Calculated properties

Calculations on a surface Hf atom (bonded to 6 O, and to N of the adsorbate; 1.1 Å below the adsorbate-free surface's top heavy atom) beside intact adsorbed HNMe2 on bare, unpassivated (-111) surface of the monoclinic polymorph of HfO2 (adsorbed at a surface density of 0.76 × 10¹⁴ per cm²) with r2SCAN ΔSCF on r2SCAN+rVV10 geometries (remark: its lab check passed, but had no case like this; its calibration, in a metal, may not carry over; less sure for a transition metal in a compound) yield a core-level Hf 4f7/2 binding energy (from the vacuum level of the adsorbate-free surface, calibrated to one measured line) of 21.74 eV.